First-principles data

compound; space group; system; theory; remark; result; experimental value
FePSe3; R-3; sheet, 3 layers; PBE+D3(BJ); doubtful; energy of cleavage 0.44 J m-2; -
ZnCdTe₂; R3m; (11-20) face, 4.5 Å thick film; HSE06@PBE; -; calculated band gap Eg 2.81 eV; -
CsKH2F4; I422; (100) surface, 5.9 Å film; PBE+D3(BJ); doubtful: the cells may differ in a second way, such as a distortion that only some of them made, so their differences needn't come from the stated change; electron affinity 1.17 eV; -
ZnHgSe₂; P6₃mc; (10-10) face, 11.0 Å thick film; PBE; -; electron affinity 4.78 eV; -
CdZn₂S₃; Cmc2₁; -; PBE; -; cell volume per atom 22.0 Å³/atom; -
HfB₂; P-3m1; -; r²SCAN; -; "a-axis lattice constant 3.136 Å; c lattice constant 3.481 Å"; -
Zn₂Li₂PAs; R3m; -; PBE; -; average electron effective mass 0.09 m_0; -
Hg4TeS3; P-43m; Bi substituting for Te, 1 in 4; r²SCAN; -; "a-axis lattice constant 6.104 Å; mean distance between the dopant and its 4 nearest neighbours 2.773 Å; change in average atomic volume 0.567 %"; -
AlSb; -; (110)-cut slab, approx. thickness 8 Å, As instead of the outermost Sb; PBEsol; -; near-Fermi-level density of states (DOS, window half-width ≈ 0.2 eV) 0.257 states/eV per atom; -
Mo₂C; Pbcn; (010) face, 12.1 Å thick film; PBE; -; vacuum work function 4.11 eV; Mo2C (phase not stated): work function = 4.74 eV
3R-CuInO₂; -; (10-10) face, 5.8 Å thick film; PBE+U; -; surface energy per unit area 1.33 J m-2; -
Al₁₀MoNb; R-3; Mn_Mo defect, 1 out of 4; r2SCAN+rVV10; doubtful; ΔE_sub 0.89 eV; -